GaMn2Ta [P4/mmm, No. 123] by DFT-r2SCAN → mean atomic volume 13.7 Å³ per atom